DFT results

rhombohedral lanthanum aluminum oxide [R-3c], C hopping between interstitial positions, path: the lowest for long-range travel, charge -2 / HSE06 hybrid DFT (remark: rough, as the host's stress is far from linear; a rival form or path lies close; not checked against measurements) / volume of migration, defined as +∂Em/∂p 4.7 Å3 / dE_m/dε for in-plane biaxial strain, (001) plane (ε > 0 in tension) -115 meV/% / lower limit over orientations of the slope of hopping barrier versus tensile strain, uniaxial loading along [100] -185 meV/% / (∂Em/∂ε)_max over orientations, uniaxial stress along [100], tension positive 72 meV/%
Si2N2O [Cmc21], Co migration by the interstitial mechanism, path: the lowest for long-range travel along one line, charge +1 / HSE06 hybrid DFT (remark: a rival form or path lies close; not checked against measurements) / volume of migration, defined as +∂Em/∂p 5.4 Å3
quartz-type germanium oxide, Sn hopping between interstitial positions, path: the lowest for long-range travel along one line, charge +4 / r2SCAN meta-GGA (remark: depends on the cell's size; a rival form or path lies close; not checked against measurements) / volume of migration, defined as +∂Em/∂p 4.0 Å3 / dE_m/dε for in-plane biaxial strain, (001) plane (ε > 0 in tension) -13 meV/% / lower limit over orientations of the slope of hopping barrier versus tensile strain, uniaxial loading along [100] -36 meV/% / (∂Em/∂ε)_max over orientations, uniaxial stress along [100], tension positive 12 meV/%